We ran PBEsol + SOC on Pt2PdIn (space group P4/mmm) and found that its ħω_p is 4.0 eV, its Fermi velocity v_F (rms) is 0.36 ×10⁶ m/s, its D(E_F) including both spins is 0.78 per eV per atom, its electron-phonon coupling parameter λ_ep is 0.32, its λ_tr is 0.34 and its λ_tr-weighted median phonon energy is 11 meV.